First-principles data

[PBEsol on HSE06 geometries] monoclinic HfO2 in P21/c, In on Hf's site next to N on O's site, charge +1, spin 1/2, on the O site with 3 Hf at a mean 2.08 Å, about C1 symmetry, nucleus: O with 3 Hf at 2.05 to 2.11 Å, 2.7 Å from the atom with the most spin: a_iso(¹⁷O) = -8.51 MHz, axial component of the ¹⁷O hyperfine tensor, (A∥ − A_iso)/2 = -6.59 MHz, oxygen-17 quadrupole coupling constant (QCC) = -0.77 MHz, Voronoi atomic spin population ρ = 0.041 electrons
[HSE06] monoclinic Ga2O3, vacancy–Ca defect pair (Va_O–Ca_Ga), charge +2, spin 1/2, on the Ga site with 4 O at a mean 1.84 Å and the O site with 3 Ga at a mean 1.91 Å, about C1 symmetry, nucleus: O with 3 Ga at 1.85 to 1.99 Å, 2.58 Å from the atom with the most spin: a_iso(¹⁷O) = -26.0 MHz, axial component of the ¹⁷O hyperfine tensor, (A∥ − A_iso)/2 = -20.0 MHz, oxygen-17 quadrupole coupling constant (QCC) = 3.62 MHz, EFG asymmetry (Vxx − Vyy)/Vzz = 0.10, Voronoi atomic spin population ρ = 0.114 electrons, PAW-sphere s spin population of the atom = 0.004 electrons
[r2SCAN on HSE06 geometries] HfZrO4 in Pc, F on O's site next to N on O's site, polar orthorhombic phase, Hf and Zr in alternate (001) planes, charge +1, spin 1/2, on the O site with 1 Hf and 2 Zr at a mean 2.11 Å and the O site with 2 Hf and 1 Zr at a mean 2.11 Å, about C1 symmetry, nucleus: O with 2 Zr at 2.03 to 2.14 Å and 1 Hf at 2.14 Å, 2.82 Å from the atom with the most spin (remark: this charge is never the stable one; in a test radical the isotropic part was over 25% off the all-electron value): a_iso(¹⁷O) = -10.4 MHz, axial component of the ¹⁷O hyperfine tensor, (A∥ − A_iso)/2 = -4.32 MHz
[HSE06] α-Al2O3 in R-3c, Ca on Al's site next to interstitial H, charge +2, spin 1, about C1 symmetry, nucleus: O with 4 Al at 1.88 to 2.12 Å and 1 O at 2.14 Å, 7.11 Å from the atom with the most spin: a_iso(¹⁷O) = -28.2 MHz, axial component of the ¹⁷O hyperfine tensor, (A∥ − A_iso)/2 = -38.1 MHz, oxygen-17 quadrupole coupling constant (QCC) = -8.07 MHz, EFG asymmetry (Vxx − Vyy)/Vzz = 0.40, Voronoi atomic spin population ρ = 0.462 electrons, PAW-sphere s spin population of the atom = 0.010 electrons
[PBEsol on HSE06 geometries] rutile GeO2, Cr substitutional on Ge, charge +1, spin 1/2, about D2h symmetry, nucleus: O with 3 Ge at 1.88 to 1.90 Å, 3.44 Å from the atom with the most spin, mean of 4 alike: a_iso(¹⁷O) = -3.90 MHz, axial component of the ¹⁷O hyperfine tensor, (A∥ − A_iso)/2 = -1.09 MHz, oxygen-17 quadrupole coupling constant (QCC) = 7.83 MHz, Voronoi atomic spin population ρ = 0.004 electrons
[PBEsol on HSE06 geometries] tetragonal SrTiO3 in I4/mcm, Co on Ti's site, charge +1, spin 1, about C1 symmetry, nucleus: O with 1 Co at 1.86 Å, 1 Ti at 2.11 Å and 3 Sr at 2.65 to 2.75 Å, 1.86 Å from the atom with the most spin (remark: a lower, rearranged state exists; some of the distortion may be the host's own): a_iso(¹⁷O) = -1.80 MHz, axial component of the ¹⁷O hyperfine tensor, (A∥ − A_iso)/2 = 3.23 MHz, oxygen-17 quadrupole coupling constant (QCC) = -8.59 MHz, Voronoi atomic spin population ρ = -0.014 electrons
[r2SCAN on HSE06 geometries] rock salt MgO, N–Li defect pair (N_O–Li_Mg), charge -1, spin 1/2, about C4v symmetry, nucleus: O with 6 Mg at 2.07 to 2.13 Å, 3.01 Å from the atom with the most spin, mean of 4 alike (remark: in a test radical the isotropic part was over 25% off the all-electron value): a_iso(¹⁷O) = 2.08 MHz, axial component of the ¹⁷O hyperfine tensor, (A∥ − A_iso)/2 = -0.11 MHz
[r2SCAN on HSE06 geometries] C-type Y2O3, Hf–F defect pair (Hf_Y–F_O), charge -1, spin 1/2, on the Y site with 6 O at a mean 2.28 Å, about C1 symmetry, nucleus: O with 4 Y at 2.23 to 2.28 Å, 4.06 Å from the atom with the most spin (remark: in a test radical the isotropic part was over 25% off the all-electron value): a_iso(¹⁷O) = -15.9 MHz, axial component of the ¹⁷O hyperfine tensor, (A∥ − A_iso)/2 = -3.67 MHz
[HSE06] rutile (TiO2), Ga–Ga defect pair (Ga_Ti–Ga_Ti), charge -1, spin 1/2, about C2 symmetry, nucleus: O with 3 Ti at 1.94 to 2.00 Å, 2.74 Å from the atom with the most spin, mean of 4 alike (remark: this charge is never the stable one): a_iso(¹⁷O) = -3.09 MHz, axial component of the ¹⁷O hyperfine tensor, (A∥ − A_iso)/2 = -3.41 MHz, oxygen-17 quadrupole coupling constant (QCC) = 1.86 MHz, EFG asymmetry (Vxx − Vyy)/Vzz = 0.68, Voronoi atomic spin population ρ = 0.017 electrons, PAW-sphere s spin population of the atom = 0.001 electrons
[r2SCAN on HSE06 geometries] 2H-AlN, Zr–O defect pair (Zr_Al–O_N), charge -1, spin 1/2, about Cs symmetry, nucleus: O with 3 Al at 1.78 to 1.96 Å and 1 Zr at 2.11 Å, part of the defect, 2.11 Å from the atom with the most spin (remark: in a test radical the isotropic part was over 25% off the all-electron value): a_iso(¹⁷O) = 5.91 MHz, axial component of the ¹⁷O hyperfine tensor, (A∥ − A_iso)/2 = -1.94 MHz
[DD-PBE0 on HSE06 geometries] rutile SnO2, Cu substitutional on Sn, charge 0, spin 3/2, about C2v symmetry, nucleus: O with 1 Cu at 2.08 Å and 2 Sn at 2.22 Å, 2.08 Å from the atom with the most spin (remark: the ground state is unsure): a_iso(¹⁷O) = -31.5 MHz, axial component of the ¹⁷O hyperfine tensor, (A∥ − A_iso)/2 = -41.9 MHz, oxygen-17 quadrupole coupling constant (QCC) = -12.8 MHz, Voronoi atomic spin population ρ = 0.962 electrons
[HSE06] α-quartz SiO2, O–S defect pair (O_i–S_O), charge -1, spin 1/2, about C1 symmetry, nucleus: O with 2 Si at 1.59 to 1.77 Å, part of the defect, 2.4 Å from the atom with the most spin (remark: this charge is never the stable one): a_iso(¹⁷O) = -40.7 MHz, axial component of the ¹⁷O hyperfine tensor, (A∥ − A_iso)/2 = -32.4 MHz, Voronoi atomic spin population ρ = 0.184 electrons, PAW-sphere s spin population of the atom = 0.006 electrons, p-orbital spin population in the atom's PAW sphere = 0.158 electrons
[r2SCAN on HSE06 geometries] zircon-type HfSiO4, Y–N defect pair (Y_Hf–N_O), charge 0, spin 1, about Cs symmetry, nucleus: O with 1 Si at 1.58 Å, 1 Hf at 2.13 Å and 1 Y at 2.38 Å, 2.61 Å from the atom with the most spin (remark: in a test radical the isotropic part was over 25% off the all-electron value): a_iso(¹⁷O) = -3.71 MHz, axial component of the ¹⁷O hyperfine tensor, (A∥ − A_iso)/2 = -3.07 MHz
[HSE06] sinoite (Si2N2O), P–C defect pair (P_Si–C_N), charge +1, spin 1/2, about C1 symmetry, nucleus: O with 2 Si at 1.62 to 1.63 Å, 2.82 Å from the atom with the most spin: a_iso(¹⁷O) = -5.28 MHz, axial component of the ¹⁷O hyperfine tensor, (A∥ − A_iso)/2 = -3.58 MHz, oxygen-17 quadrupole coupling constant (QCC) = -5.32 MHz, EFG asymmetry (Vxx − Vyy)/Vzz = 0.13, Voronoi atomic spin population ρ = 0.020 electrons, PAW-sphere s spin population of the atom = 0.001 electrons
[DD-PBE0 on HSE06 geometries] hexagonal La2O3 in P-3m1, N on O's site next to N on O's site, charge +1, spin 1/2, on the O site with 6 La at a mean 2.73 Å and the O site with 4 La at a mean 2.39 Å, about Cs symmetry, nucleus: O with 4 La at 2.35 to 2.43 Å, 4.96 Å from the atom with the most spin (remark: this charge is never the stable one): a_iso(¹⁷O) = -2.83 MHz, axial component of the ¹⁷O hyperfine tensor, (A∥ − A_iso)/2 = -0.76 MHz, oxygen-17 quadrupole coupling constant (QCC) = -0.56 MHz, Voronoi atomic spin population ρ = 0.004 electrons
[PBEsol on HSE06 geometries] baddeleyite (ZrO2), Y–Y defect pair (Y_Zr–Y_Zr), charge -1, spin 1/2, about C1 symmetry, nucleus: O with 3 Zr at 2.06 to 2.17 Å, 2.69 Å from the atom with the most spin (remark: this charge is never the stable one): a_iso(¹⁷O) = -8.78 MHz, axial component of the ¹⁷O hyperfine tensor, (A∥ − A_iso)/2 = -17.2 MHz, oxygen-17 quadrupole coupling constant (QCC) = -1.83 MHz, Voronoi atomic spin population ρ = 0.111 electrons